## cyclo[CH(SiCl)CHCHCHCH] adsorbed on Si-terminated ZrSi2(021) (axes c < a < b)
optB88-vdW//rev-vdW-DF2 results
remark: the same calculation in rev-vdW-DF2 missed its lab check
ΔE_f [HCl(g)/SiH4(g)/CH4(g)/H2(g) reference]: 3.95 eV

## SiCl2OCH3 on Si-terminated TaSi2(10-12)
r2SCAN+rVV10//rev-vdW-DF2 results
remark: the same calculation in rev-vdW-DF2 missed its lab check
formation energy w.r.t. CH4(g), H2O(g), SiH4(g), HCl(g) and H2(g): -2.77 eV

## MoCl* on Mo(110)
RPBE//rev-vdW-DF2 results
remark: the same calculation in rev-vdW-DF2 missed its lab check
formation energy referenced to solid Mo and gas-phase HCl and H2: -0.45 eV

## amorphous indium gallium zinc oxide (In:Ga:Zn = 1:4:1 in atomic ratio) with interstitial oxygen, at a site where it rests at charge 0 as a peroxide ion, with O bonded to In at 2.19 Å, In at 2.19 Å, and O bonded to Ga at 1.87 Å, In at 2.27 Å, Fermi level at the conduction band minimum, against ½O2
HSE06 results
remark: a learned potential made the glass; not checked against measurements, and a related check on crystals missed; a single hole may be bound too weakly; one site in one model; includes a lasting rearrangement of the glass; a lower form of another sort isn't counted
defect formation energy, q = -1: -0.54 eV

## Ru(acac) adsorbed on Ru(10-15), acac: acetylacetonate
rev-vdW-DF2 results
remark: this method missed its lab check
formation energy referenced to solid Ru and gas-phase CH4, H2O and H2: 3.43 eV

## fluorine interstitial (F_i) in amorphous Ga-Zn oxide with Ga:Zn = 1:2, at a site where it rests at charge -1 as a fluoride ion, with F bonded to Ga at 1.95 Å, Zn at 2.32 Å, Zn at 2.35 Å, Fermi level at the conduction band minimum, against ½F2
HSE06 results
remark: a learned potential made the glass; not checked against measurements; one site in one model
defect formation energy, q = -1: -3.03 eV

## Sc(Me-amd)2 adsorbed on Al/Sc-terminated Al3Sc(111), Me-amd: N,N'-dimethylacetamidinate
rev-vdW-DF2 results
remark: this method missed its lab check
formation energy referenced to solid Sc and gas-phase CH4, NH3 and H2: 4.29 eV

## PH2* on the Si-terminated RhSi(011) surface (MnP structure type, axes b < a < c)
r2SCAN+rVV10//rev-vdW-DF2 results
remark: the same calculation in rev-vdW-DF2 missed its lab check
energy of formation from PH3(g) and H2(g): -1.23 eV

## N2 as a molecular interstitial in an amorphous oxide with cation composition In:Zn = 2:1, at a site beside a void where it rests at charge 0 as an N2 molecule, with N bonded to no metal, and N bonded to no metal, Fermi level at the conduction band minimum, against N2 gas
r²SCAN results
remark: a learned potential made the glass; not checked against measurements; without dispersion; one site in one model
defect formation energy, q = 0: 0.44 eV

## Ta(N(CH3)2)4N adsorbed on N-terminated ε-TaN(10-11)
optB88-vdW//rev-vdW-DF2 results
remark: the same calculation in rev-vdW-DF2 missed its lab check; some starts fell apart, so it may be short-lived
formation energy referenced to solid Ta and gas-phase CH4, NH3 and H2: 1.48 eV

## one N atom replacing one O atom in a-InGaZnO4 at a reduced density of 5.24 g/cm³, at an O site originally bonded to Ga at 1.82 Å, Zn at 1.90 Å, In at 2.11 Å, Fermi level at the conduction band minimum, against ½N2 and ½O2
r²SCAN results
remark: a learned potential made the glass; not checked against measurements, and a related check on crystals missed; one site in one model
defect formation energy, q = +1: 5.99 eV

## NiSi(111) slab with Ni/Si termination carrying adsorbed Ni(CH3N(CH3)CHCH(CH3)O)
optB88-vdW//rev-vdW-DF2 results
remark: the same calculation in rev-vdW-DF2 missed its lab check
energy of formation from Ni(s), CH4(g), H2O(g), NH3(g) and H2(g): 2.23 eV

## SiH3 on Si-terminated Mo3Si(110)
rev-vdW-DF2 results
remark: this method missed its lab check
energy of formation from SiH4(g) and H2(g): -1.18 eV

## near-interfacial V_O center in the Al2O3 (amorphous)/β-Ga2O3(-201) stack, 3.1 Å into the β-Ga2O3 from interface 2, at a site bonded to 3 Ga, Fermi level at the VBM of β-Ga2O3, against O2 molecules
HSE06 results
remark: one site in one model; not checked against measurements
formation energy (q = +2): -1.98 eV
formation energy (q = +1): 1.62 eV
formation energy (q = 0): 4.71 eV

## adsorbed CH3CH2CH2CH2 on Co/Si-terminated CoSi2(110)
RPBE//rev-vdW-DF2 results
remark: the same calculation in rev-vdW-DF2 missed its lab check
energy of formation from CH4(g) and H2(g): 3.06 eV

## CH3N(C)CH2C adsorbed on Al/Co-terminated CoAl(110)
rev-vdW-DF2 results
remark: this method missed its lab check
formation energy (gas-phase references: CH4, NH3, H2): 3.82 eV

## V_O near an interface of HfO2/SiO2/Si(001), 2.7 Å into the amorphous SiO2 from interface 2, the first interface of SiO2 with HfO2, at a site bonded to 2 Si, Fermi level at the VBM of Si, against O2 molecules
r²SCAN results
remark: one site in one model; not converged with the cell's size; not checked against measurements
formation energy (q = +2): 5.97 eV

## Al(CH3)* on Cu(111)
RPBE//rev-vdW-DF2 results
remark: the same calculation in rev-vdW-DF2 missed its lab check
formation energy referenced to solid Al and gas-phase CH4 and H2: 0.22 eV

## O-site Cl dopant in amorphous InGaZnO (In/Ga/Zn = 1/2/1), at an O site originally bonded to Ga at 1.84 Å, Zn at 1.88 Å, Ga at 1.88 Å, Fermi level at the conduction band minimum, against ½Cl2 and ½O2
HISS results
remark: a learned potential made the glass; not checked against measurements; one site in one model; may include the glass's own relaxation; the ion has left its site, so it's more like an interstitial near a neutral vacancy; includes a lasting rearrangement of the glass
defect formation energy, q = -1: 4.20 eV

## N2 as a molecular interstitial in an amorphous oxide with cation composition Ga:Zn = 1:5, at a site beside a void where it rests at charge 0 as an N2 molecule, with N bonded to no metal, and N bonded to Zn at 2.37 Å, Fermi level at the conduction band minimum, against N2 gas
HSE06 results
remark: a learned potential made the glass; not checked against measurements; without dispersion; one site in one model
defect formation energy, q = 0: 1.72 eV

## amorphous indium gallium zinc oxide (In:Ga:Zn = 2:1:2 in atomic ratio) with interstitial oxygen, at a site where it rests at charge 0 as a peroxide ion, with O bonded to Ga at 1.98 Å, In at 2.24 Å, and O bonded to Zn at 1.95 Å, Zn at 1.99 Å, Fermi level at the conduction band minimum, against ½O2
DD-PBE0 results
remark: a learned potential made the glass; not checked against measurements, and a related check on crystals missed; one site in one model
defect formation energy, q = 0: 0.82 eV
defect formation energy, q = -2: -1.58 eV

## CH2CH adsorbed on Rh(211)
RPBE//rev-vdW-DF2 results
remark: the same calculation in rev-vdW-DF2 missed its lab check
energy of formation from CH4(g) and H2(g): 1.97 eV

## amorphous indium gallium zinc oxide (In:Ga:Zn = 4:2:3 in atomic ratio) with interstitial oxygen, mean over sites, Fermi level at the conduction band minimum, against ½O2
HSE06 results
remark: a learned potential made the glass; not checked against measurements, and a related check on crystals missed
defect formation energy, q = 0: 0.91 eV
defect formation energy, q = -2: -0.65 eV

## O-site N dopant in amorphous InGaZnO (In/Ga/Zn = 2/3/1), at an O site originally bonded to Ga at 1.83 Å, In at 2.01 Å, In at 2.33 Å, Fermi level at the conduction band minimum, against ½N2 and ½O2
HISS results
remark: a learned potential made the glass; not checked against measurements, and a related check on crystals missed; a single hole may be bound too weakly; one site in one model
defect formation energy, q = 0: 4.60 eV